First-principles data

Cu(001) bonded to BaF2(111) (fluorite structure) by r2SCAN+rVV10 => film–substrate separation 2.25 Å
Zn(0001) bonded to YAlO3(001) (orthorhombic perovskite structure) by r2SCAN+rVV10 => film–substrate separation 2.39 Å
Pt(001) bonded to Li2CO3(001) (zabuyelite structure) by r2SCAN+rVV10 => film–substrate separation 2.44 Å
TiAl(101) on CoSi2(111) (fluorite structure) by r2SCAN+rVV10 => film–substrate separation 2.02 Å
Ir(111) bonded to MgAl2O4(001) (spinel structure) by r2SCAN+rVV10 => film–substrate separation 2.41 Å
RuAl(110) bonded to La2SiO5(100) (X1 oxyorthosilicate structure) by r2SCAN+rVV10 => film–substrate separation 2.26 Å
Co(0001) bonded to LaScO3(001) (orthorhombic perovskite structure) by r2SCAN+rVV10 => film–substrate separation 1.73 Å
Pd(001) on HfO2(111) (baddeleyite structure) by r2SCAN+rVV10 => film–substrate separation 1.58 Å
Co(0001) on C(001) (diamond structure) by r2SCAN+rVV10 => film–substrate separation 1.63 Å
Cr(110) on YOF(0001) (rhombohedral oxyfluoride structure) by r2SCAN+rVV10 => film–substrate separation 1.84 Å
Al(111) bonded to Ta2O5(100) (B-type pentoxide structure) by r2SCAN+rVV10 => film–substrate separation 2.01 Å
Sb(0001) bonded to YF3(001) (β-YF3 structure) by r2SCAN+rVV10 => film–substrate separation 2.49 Å
Pt(001) bonded to WSi2(001) (molybdenum disilicide structure) by r2SCAN+rVV10 => film–substrate separation 1.63 Å
Al(111) bonded to SiO2(001) (α-cristobalite structure) by r2SCAN+rVV10 => film–substrate separation 1.25 Å
Co(0001) bonded to SnO2(101) (rutile structure) by r2SCAN+rVV10 => film–substrate separation 1.49 Å
Sc(0001) bonded to ZrSiO4(100) (zircon structure) by r2SCAN+rVV10 => film–substrate separation 1.57 Å
Pd(111) bonded to MgWO4(−111) (wolframite structure) by r2SCAN+rVV10 => film–substrate separation 1.82 Å
Mg(0001) on HfC(110) (rock salt structure) by r2SCAN+rVV10 => film–substrate separation 2.09 Å
Nb(110) bonded to LaScO3(001) (orthorhombic perovskite structure) by r2SCAN+rVV10 => film–substrate separation 1.85 Å
NiAl(110) bonded to LaGaO3(120) (orthorhombic perovskite structure) by r2SCAN+rVV10 => film–substrate separation 2.00 Å
Al3Sc(111) bonded to MgO(110) (rock salt structure) by r2SCAN+rVV10 => film–substrate separation 2.12 Å
Ag(001) bonded to LaAlO3(10−14) (rhombohedral perovskite structure) by r2SCAN+rVV10 => film–substrate separation 2.14 Å
Al3Sc(111) bonded to NaCl(001) (rock salt structure) by r2SCAN+rVV10 => film–substrate separation 2.92 Å
Pd(111) bonded to ZrO2(110) (polar orthorhombic hafnia structure) by r2SCAN+rVV10 => film–substrate separation 2.06 Å
Cr(110) bonded to CaZrO3(001) (orthorhombic perovskite structure) by r2SCAN+rVV10 => film–substrate separation 1.45 Å
Ag(111) bonded to ZrO2(110) (polar orthorhombic hafnia structure) by r2SCAN+rVV10 => film–substrate separation 2.33 Å
Ag(001) bonded to AlF3(01−12) (rhombohedral trifluoride structure) by r2SCAN+rVV10 => film–substrate separation 2.12 Å
Ti(0001) bonded to TaN(10−10) (tungsten carbide structure) by r2SCAN+rVV10 => film–substrate separation 1.63 Å
CoAl(110) bonded to NaF(110) (rock salt structure) by r2SCAN+rVV10 => film–substrate separation 2.31 Å
Ni(001) bonded to SiO2(001) (α-cristobalite structure) by r2SCAN+rVV10 => film–substrate separation 1.54 Å
Pt(111) bonded to ZnWO4(010) (wolframite structure) by r2SCAN+rVV10 => film–substrate separation 2.22 Å
Re(0001) on BN(0001) (layered boron nitride structure) by r2SCAN+rVV10 => film–substrate separation 2.34 Å